Computed values

At the HSE06 level, a missing N atom adjacent to substitutional Si on the Al site (v_N–Si_Al) in w-AlN (charge +1, spin 1/2, about Cs symmetry, nucleus: N with 4 Al at 1.88 to 1.90 Å, 4.88 Å from the atom with the most spin, mean of 2 alike) shows an isotropic ¹⁴N hfcc of 13.7 MHz, a ¹⁴N dipolar HFCC A_dip (A∥ = A_iso + 2A_dip) of 1.92 MHz, a CQ(¹⁴N) of 0.12 MHz, a η of 0.66, a spin-up minus spin-down electron count in the atom's Voronoi cell of 0.042 electrons and a s contribution to the site's PAW-sphere spin magnetisation of 0.005 electrons.
According to DD-PBE0 on HSE06 geometries, substitutional Zn on the Ga site adjacent to substitutional B on the Ga site (Zn_Ga–B_Ga) in wurtzite GaN (charge 0, spin 1/2, about C1 symmetry, nucleus: N with 4 Ga at 1.94 to 1.96 Å, 2.98 Å from the atom with the most spin) has an isotropic ¹⁴N hfcc of 4.58 MHz, a ¹⁴N dipolar HFCC A_dip (A∥ = A_iso + 2A_dip) of 2.68 MHz, a CQ(¹⁴N) of -0.13 MHz and a spin-up minus spin-down electron count in the atom's Voronoi cell of 0.048 electrons.
At the r²SCAN on HSE06 geometries level, substitutional Al on the B site adjacent to substitutional Al on the B site (Al_B–Al_B) in hexagonal BN (at the measured lattice, charge +1, spin 1/2, about C2 symmetry, nucleus: N with 1 B at 1.41 Å and 2 Al at 1.80 Å, with the most spin) (remark: in a test radical the isotropic part was over 25% off the all-electron value) shows an isotropic ¹⁴N hfcc of 38.2 MHz and a ¹⁴N dipolar HFCC A_dip (A∥ = A_iso + 2A_dip) of 32.9 MHz.
At the DD-PBE0 on HSE06 geometries level, As on C's site next to N on C's site in C (Fd-3m) (charge +1, spin 1/2, about Cs symmetry, nucleus: N with 2 C at 1.44 Å and 1 As at 1.71 Å, part of the defect, 2.05 Å from the atom with the most spin) shows an isotropic ¹⁴N hfcc of 98.8 MHz, a ¹⁴N dipolar HFCC A_dip (A∥ = A_iso + 2A_dip) of 9.19 MHz, a CQ(¹⁴N) of -4.98 MHz and a spin-up minus spin-down electron count in the atom's Voronoi cell of 0.166 electrons.
According to DD-PBE0 on HSE06 geometries, Mg on Hf's site next to N on O's site in HfO2 (Pca21) (charge +2, spin 1/2, on the O site with 3 Hf at a mean 2.10 Å, about C1 symmetry, nucleus: N with 2 O at 1.34 to 1.36 Å, 1 Mg at 2.29 Å and 1 Hf at 2.31 Å, part of the defect and with the most spin) (remark: the electron may be partly the host's own) has an isotropic ¹⁴N hfcc of 33.2 MHz, a ¹⁴N dipolar HFCC A_dip (A∥ = A_iso + 2A_dip) of 36.2 MHz, a CQ(¹⁴N) of 4.68 MHz and a spin-up minus spin-down electron count in the atom's Voronoi cell of 0.589 electrons.
At the PBEsol on HSE06 geometries level, substitutional N on the O site adjacent to substitutional Hf on the Si site (N_O–Hf_Si) in α-quartz SiO2 (charge +1, spin 1, about C1 symmetry, nucleus: N with 1 Si at 1.81 Å and 1 Hf at 2.33 Å, part of the defect and with the most spin) shows an isotropic ¹⁴N hfcc of 17.8 MHz, a ¹⁴N dipolar HFCC A_dip (A∥ = A_iso + 2A_dip) of -20.6 MHz, a CQ(¹⁴N) of -4.31 MHz and a spin-up minus spin-down electron count in the atom's Voronoi cell of 1.744 electrons.
At the HSE06 level, substitutional Mn on the Si site (Mn_Si) in Si2N2O (Cmc21) (charge +1, spin 1, about C1 symmetry, nucleus: N with 1 Mn at 1.75 Å and 2 Si at 1.75 to 1.77 Å, 1.75 Å from the atom with the most spin) shows an isotropic ¹⁴N hfcc of -5.32 MHz, a ¹⁴N dipolar HFCC A_dip (A∥ = A_iso + 2A_dip) of -1.52 MHz, a CQ(¹⁴N) of 1.66 MHz, a η of 0.87, a spin-up minus spin-down electron count in the atom's Voronoi cell of -0.022 electrons and a s contribution to the site's PAW-sphere spin magnetisation of -0.004 electrons.
At the PBEsol on HSE06 geometries level, Si on the N site adjacent to Si on the N site (Si_N–Si_N) in beta-Si3N4 (P63/m) (charge -1, spin 1/2, on the N site with 3 Si at a mean 1.73 Å and the N site with 3 Si at a mean 1.73 Å, about C1 symmetry, nucleus: N with 3 Si at 1.69 to 1.77 Å, 1.77 Å from the atom with the most spin) (remark: this charge is never the stable one) shows an isotropic ¹⁴N hfcc of 34.6 MHz, a ¹⁴N dipolar HFCC A_dip (A∥ = A_iso + 2A_dip) of 4.92 MHz, a CQ(¹⁴N) of -1.22 MHz and a spin-up minus spin-down electron count in the atom's Voronoi cell of 0.117 electrons.
At the HSE06 level, N at a substitutional site adjacent to Ga at a substitutional site (N_Ge–Ga_Ge) in diamond-cubic Ge (at the measured lattice, charge -1, spin 1/2, about C3v symmetry, nucleus: N with 3 Ge at 2.08 Å and 1 Ga at 2.14 Å, part of the defect, 2.08 Å from the atom with the most spin) (remark: the cell is far too small for this state; sensitive to the k-mesh) shows an isotropic ¹⁴N hfcc of 153 MHz, a ¹⁴N dipolar HFCC A_dip (A∥ = A_iso + 2A_dip) of 1.28 MHz, a CQ(¹⁴N) of -1.37 MHz, a η of 0.00, a spin-up minus spin-down electron count in the atom's Voronoi cell of 0.066 electrons and a s contribution to the site's PAW-sphere spin magnetisation of 0.046 electrons.
According to HSE06, N on O's site next to a vacancy of In in bixbyite In2O3 (Ia-3) (charge +1, spin 1/2, on the In site with 6 O at a mean 2.19 Å, about C1 symmetry, nucleus: N with 2 O at 1.36 to 1.37 Å, part of the defect and with the most spin) (remark: this charge is never the stable one) has an isotropic ¹⁴N hfcc of 46.9 MHz, a ¹⁴N dipolar HFCC A_dip (A∥ = A_iso + 2A_dip) of 43.2 MHz, a CQ(¹⁴N) of 5.12 MHz, a η of 0.42, a spin-up minus spin-down electron count in the atom's Voronoi cell of 0.711 electrons and a s contribution to the site's PAW-sphere spin magnetisation of 0.025 electrons.